Relaxed structures from a DFT study of the etch step *Al + *NH2 + HCl(g) + H2O(g) → *Al-Cl + H2O(g) + NH3(g) (HCl turning NH2 into NH3, with H2O as the proton's relay) on AlN(0001), with NH2 on three in four of the top Al atoms and NH3 on the rest

They can include metastable forms and reference structures, such as a clean host or a free molecule. Learned potentials proposed many of the starting structures, and made any amorphous part.

A slab (Al48ClH34N59), relaxed in r2SCAN+rVV10 with the first 57 atoms held:
142
Lattice="10.7517 0 0 -5.3759 9.3113 0 0 0 27.5" pbc="T T F"
H 1.787 0.009 6
H -0.886 1.552 6
H 1.786 3.095 6
H 7.163 3.113 6
H 4.49 4.656 6
H 1.787 6.216 6
H 7.163 6.199 6
H -0.885 7.759 6
H 1.787 9.303 6
N 7.169 0.002 7.022
N 4.48 1.552 7.023
N 9.854 1.552 7.022
N 1.793 3.106 7.022
N 7.169 3.103 7.022
N -0.896 4.656 7.023
N 4.478 4.656 7.022
N -3.583 6.209 7.023
N 1.793 6.206 7.022
N -0.897 7.76 7.023
N 4.48 7.759 7.023
N -3.583 9.31 7.023
Al 3.621 0.063 7.587
Al 0.896 1.552 7.617
Al 6.199 1.552 7.587
Al 3.62 3.041 7.587
Al -1.755 3.167 7.587
Al 0.823 4.656 7.587
Al 6.272 4.656 7.617
Al -1.755 6.144 7.587
Al 3.62 6.271 7.587
Al 0.896 7.76 7.617
Al 6.199 7.759 7.587
Al 3.621 9.248 7.587
N 3.584 0 9.482
N 8.96 0 9.482
N 0.896 1.552 9.482
N 6.272 1.552 9.482
N -1.792 3.104 9.482
N 3.584 3.104 9.482
N 0.896 4.656 9.482
N 6.272 4.656 9.482
N -1.792 6.207 9.482
N 3.584 6.207 9.482
N -4.48 7.759 9.482
N 0.896 7.759 9.482
Al 1.792 0 10.07
Al 7.168 0 10.07
Al -0.896 1.552 10.07
Al 4.48 1.552 10.07
Al 1.792 3.104 10.07
Al 7.168 3.104 10.07
Al -0.896 4.656 10.07
Al 4.48 4.656 10.07
Al -3.584 6.207 10.07
Al 1.792 6.207 10.07
Al -0.896 7.759 10.07
Al 4.48 7.759 10.07
N 1.793 0.006 11.948
N -0.892 1.548 11.947
N 1.786 3.104 11.949
N 7.168 3.108 11.949
N 1.787 9.308 11.949
N 4.479 1.553 11.959
N -0.897 4.657 11.959
N 4.483 4.651 11.95
N 1.795 6.214 11.952
N 7.164 6.204 11.95
N -0.89 7.756 11.955
N 4.481 7.758 11.956
Al 8.955 0.002 12.564
Al 0.894 1.554 12.578
Al 6.279 1.555 12.564
Al 3.574 3.108 12.566
Al 8.96 3.094 12.562
Al 0.902 4.662 12.565
Al 6.27 4.653 12.582
Al -1.8 6.208 12.559
Al 3.588 6.199 12.568
Al -4.474 7.764 12.561
Al 0.903 7.76 12.581
Al -1.794 9.308 12.555
N 6.275 1.562 14.443
N -1.785 3.093 14.44
N 3.561 3.099 14.449
N 0.897 4.677 14.446
N -4.47 7.773 14.437
N -1.784 9.298 14.443
N 3.571 9.307 14.439
N 0.895 1.555 14.45
N 6.27 4.652 14.458
N -1.803 6.214 14.453
N 3.597 6.193 14.45
N 0.897 7.759 14.469
Al 4.481 1.555 14.972
Al -0.9 4.653 14.972
Al -0.892 7.755 15.007
Al 4.484 7.762 14.979
Al 1.795 0.014 15.079
Al 7.162 0.014 15.102
Al 9.861 1.535 15.083
Al 1.764 3.11 15.084
Al 7.178 3.109 15.079
Al 4.484 4.632 15.087
Al 1.812 6.216 15.089
Al 7.141 6.212 15.085
N 7.128 0.067 16.926
N 1.873 0.2 16.914
N 9.855 1.347 16.914
N 4.405 1.517 16.897
N 1.549 3.182 16.919
N 7.289 3.203 16.925
N 4.521 4.432 16.927
N -0.961 4.581 16.901
N 6.954 6.201 16.926
N 1.949 6.327 16.922
N 4.544 7.754 16.903
H 3.459 1.157 17.151
H 4.56 2.472 17.24
H -0.165 3.986 17.185
H -1.869 4.146 17.153
H 5.351 7.161 17.187
H 4.676 8.725 17.213
H 0.973 0.491 17.285
H 5.111 0.876 17.256
H 8.989 0.997 17.312
H 7.119 5.269 17.296
H -0.898 5.495 17.344
H 3.65 7.403 17.256
Cl -0.93 7.71 17.253
H 7.837 2.506 17.407
H 6.422 3.369 17.421
H 1.775 4.04 17.4
H 3.664 4.189 17.402
H 2.626 5.751 17.401
H -3.173 6.813 17.434
H 6.959 0.878 17.496
H -0.449 2.015 17.525
H 1.814 2.383 17.48
H 5.042 5.099 17.483
H 1.158 6.495 17.526
H 1.673 8.533 17.468
H -3.149 8.762 17.491
